Within DD-r2SCAN, a cobalt atom occupying a titanium lattice site in rutile (TiO2) (net spin 2 μB at charge +1 and 1 μB at charge 0) (remark: one charge is never the lowest (negative U); the same atoms are lower as another defect; depends on the cell's size; such values missed their lab check) is found to have a photon energy of vertical emission on electron capture at charge +1, if radiative of 1.83 eV.
Within HISS, the hydrogen–vacancy complex (H(i)–Va(C)) in 4H-SiC (space group #186) (on the quasi-cubic site of C, net spin 1 μB at charge 0 and 0 μB at charge -1) (remark: such values missed their lab check) is found to have a photon energy of vertical emission on electron capture at charge 0, if radiative of 0.17 eV, a vertical photoionization energy for electron emission from charge state -1 of 1.36 eV, a vertical optical emission energy, defect to valence band, charge -1 before capture of 2.32 eV and a vertical excitation energy from the VBM to the defect level, initial charge state 0 of 3.51 eV.
A manganese atom occupying a titanium lattice site in tetragonal SrTiO3 (space group #140) (net spin 3 μB at charge 0 and 4 μB at charge -1) was studied in HISS (remark: depends on the cell's size; may include a distortion of the host itself; such values missed their lab check), where its photon energy of vertical emission on electron capture at charge 0, if radiative equals 0.27 eV, its vertical photoionization energy for electron emission from charge state -1 equals 3.25 eV, its vertical optical emission energy, defect to valence band, charge -1 before capture equals 0.81 eV and its vertical excitation energy from the VBM to the defect level, initial charge state 0 equals 3.79 eV.
Sn on C's site next to a vacancy of C in C (space group Fd-3m) (net spin 1 μB at charge +1 and 2 μB at charge 0) was studied in DD-r2SCAN (remark: such values missed their lab check), where its photon energy of vertical emission on electron capture at charge +1, if radiative equals 4.82 eV, its vertical photoionization energy for electron emission from charge state 0 equals 4.92 eV, its vertical optical emission energy, defect to valence band, charge 0 before capture equals 0.67 eV and its vertical excitation energy from the VBM to the defect level, initial charge state +1 equals 0.76 eV.
Within r²SCAN, a titanium atom occupying an aluminum lattice site in zinc-blende AlAs (net spin 0 μB at charge +1 and 1 μB at charge 0) (remark: such energies were too low in their lab check) is found to have a photon energy of vertical emission on electron capture at charge +1, if radiative of 0.91 eV, a vertical photoionization energy for electron emission from charge state 0 of 1.21 eV, a vertical optical emission energy, defect to valence band, charge 0 before capture of 0.60 eV and a vertical excitation energy from the VBM to the defect level, initial charge state +1 of 0.90 eV.
The lithium–aluminum complex (Li(Zn)–Al(Ga)) in InGaZnO4 (space group #10) (with its cations ordered, net spin 1 μB at charge 0 and 0 μB at charge -1) was studied in HISS (remark: the pair isn't bound at some charges; such values missed their lab check), where its photon energy of vertical emission on electron capture at charge 0, if radiative equals 1.58 eV and its vertical excitation energy from the VBM to the defect level, initial charge state 0 equals 2.47 eV.
Within HISS, the vacancy–carbon complex (Va(Ge)–C(Si)) in zinc-blende SiGe (space group #216) (an ordered alloy, net spin 0 μB at charge 0 and 1 μB at charge -1) (remark: the same atoms are lower as another defect; the spin is unsure; may be a broken-symmetry spin state; such values missed their lab check) is found to have a photon energy of vertical emission on electron capture at charge 0, if radiative of 0.34 eV, a vertical photoionization energy for electron emission from charge state -1 of 0.98 eV, a vertical optical emission energy, defect to valence band, charge -1 before capture of 0.38 eV and a vertical excitation energy from the VBM to the defect level, initial charge state 0 of 1.01 eV.
The vacancy–aluminum complex (Va(O)–Al(Hf)) in monoclinic HfO2 (space group #14) (on the O site with 3 Hf neighbours at a mean 2.08 Å, net spin 0 μB at charge +1 and 1 μB at charge 0) was studied in DD-r2SCAN (remark: such values missed their lab check), where its photon energy of vertical emission on electron capture at charge +1, if radiative equals 0.71 eV and its vertical photoionization energy for electron emission from charge state 0 equals 3.11 eV.
Au on Zr's site in monoclinic ZrO2 (space group P21/c) (net spin 1 μB at charge -2 and 0 μB at charge -3, in a metastable form at charge -2) was studied in r²SCAN (remark: it has rearranged away from the named sites; such energies were too low in their lab check), where its photon energy of vertical emission on electron capture at charge -2, if radiative equals 0.36 eV and its vertical photoionization energy for electron emission from charge state -3 equals 3.38 eV.
C on O's site next to interstitial H in α-Al2O3 (space group R-3c) (net spin 1 μB at charge -2 and 0 μB at charge -3) was studied in HSE06 (remark: one charge is never the lowest (negative U); the pair isn't bound at some charges; such energies were too low in their lab check), where its photon energy of vertical emission on electron capture at charge -2, if radiative equals 0.32 eV, its vertical photoionization energy for electron emission from charge state -3 equals 4.99 eV, its vertical optical emission energy, defect to valence band, charge -3 before capture equals 3.12 eV and its vertical excitation energy from the VBM to the defect level, initial charge state -2 equals 7.80 eV.
Within HSE06, the vacancy–zirconium complex (Va(Ga)–Zr(Ga)) in monoclinic Ga2O3 (on the Ga site with 4 O neighbours at a mean 1.84 Å and the Ga site with 4 O neighbours at a mean 1.84 Å, net spin 2 μB at charge +2 and 1 μB at charge +1) (remark: the same atoms are lower as another defect; one charge is never the lowest (negative U); the pair isn't bound at some charges; such energies were too low in their lab check) is found to have a photon energy of vertical emission on electron capture at charge +2, if radiative of 0.45 eV.
O on N's site next to a vacancy of N in β-Si3N4 (space group P63/m) (on the N site with 3 Si neighbours at a mean 1.73 Å and the N site with 3 Si neighbours at a mean 1.74 Å, net spin 1 μB at charge +1 and 0 μB at charge 0) was studied in HSE06 (remark: one charge is never the lowest (negative U); such energies were too low in their lab check), where its photon energy of vertical emission on electron capture at charge +1, if radiative equals 2.96 eV, its vertical photoionization energy for electron emission from charge state 0 equals 5.06 eV, its vertical optical emission energy, defect to valence band, charge 0 before capture equals 0.71 eV and its vertical excitation energy from the VBM to the defect level, initial charge state +1 equals 2.81 eV.